Simulation summary

Compound & Symmetry & Case & Functional & Remark & Surface energy σ [J m-2] \\
\hline
Zn16Si16Sb31N & C2 & (010) surface & r2SCAN & may be polar & 0.70 \\
ScMnSi & P-62m & (0001) surface & r2SCAN & - & 1.86 \\
Cu2AuAsTe4 & I-42m & (100) surface & r2SCAN+rVV10 & - & 0.42 \\
lead-tin yellow type I (Pb2SnO4) & P4_2/mbc, tetragonal & (110) face & r2SCAN+rVV10 & - & 0.50 \\